adatom-reconstructed clean Si(111)-2×2, reaction SiH4(g) → SiH3* + H* (dissociative adsorption; SiH3 goes to the Si rest atom and H to the Si adatom) at an adatom and the nearest rest atom (bare Si and bare Si), 1.54 nm² cell | transition-state theory on HSE06-D3(BJ)//r2SCAN+rVV10 (remark: r2SCAN+rVV10 missed its lab check on barriers) | decadic logarithm of the rate per available site in 1/s, from the gas phase over the barrier, at 1 Torr and 400 °C: 0.6 | decadic logarithm of the rate per available site in 1/s, from the gas phase over the barrier, at 1 Torr and 600 °C: 1.3 | decadic logarithm of the rate per available site in 1/s, from the gas phase over the barrier, at 1 Torr and 800 °C: 1.8 | decadic logarithm of the rate per available site in 1/s, from the gas phase over the barrier, at 1 Torr and 1000 °C: 2.2 | log10 k (s⁻¹) for barrier crossing from the adsorbed state, 400 °C: 6.1 | log10 k (s⁻¹) for barrier crossing from the adsorbed state, 600 °C: 7.3